Simulation summary

monoclinic InNbO<sub>2</sub>S<sub>2</sub> in No. 4, +1.6% isotropic strain within the (001) plane by HSE06@PBE => computed band gap 2.8 eV
rhombohedral NbMoS<sub>2</sub>Se<sub>2</sub> in No. 160 by rev-vdW-DF2 => computed band gap 0.0 eV
Sn2SSe3 in P-3m1 by PBE+D3(BJ) => density 5.933 g/cm³, mean distance to the nearest neighbour 2.762 Å, lattice constant a 3.781 Å, lattice constant c 22.89 Å, mean distance from the Sn site to its 6 nearest neighbours 2.778 Å
GeGa2Te4 in I-4m2 by SevenNet-l3i5 (machine-learned potential) => lowest optical phonon at the zone centre (negative if imaginary) -61.81 cm⁻¹
monoclinic Se<sub>3</sub>Cl<sub>2</sub> in No. 14, -1.2% strain applied along the [100] axis by PBEsol+D3(BJ) => computed smallest direct gap 1.555 eV
tetragonal Fe-Co-Pt compound Fe<sub>2</sub>CoPt<sub>5</sub> in No. 123, cell parameters taken from Fe<sub>2</sub>CoNi<sub>5</sub> by PBEsol => mean distance to the nearest neighbour 2.428 Å, mean distance from the Pt site to its 12 nearest neighbours 2.469 Å
tetragonal HfZrO<sub>4</sub> (hafnium zirconium oxide) in No. 115, -2% strain applied along the [001] axis by PBEsol => mean transverse strain 0.232 %
NbSbI in P3m1, on the lattice of NbAsI by LDA => density of states within about 0.2 eV of the Fermi level 0.762 states/eV per atom, mean Fermi velocity 3.946 10⁵ m/s